Calculated properties

- amorphous LaAlO3, reaction La-O + NH3 → La-NH2 + H-O of one molecule with one La-O bond, at one 2.59 Å bond picked as typical, with the attacked La bonded to 7 O, and the leaving O to 1 Al and 3 La at angles of 92°, 99° and 102° to the bond, at the transition state: r²SCAN+rVV10 (remark: a learned potential made the glass; other bonds change too; a higher saddle may lie on the way) Bader charge on the attacked La atom 2.14 e, Bader charge q(O) of the leaving atom -1.46 e, partial charge (Bader) on the molecule's N -1.40 e, atoms-in-molecules (AIM) net charge of the transferred hydrogen 0.54 e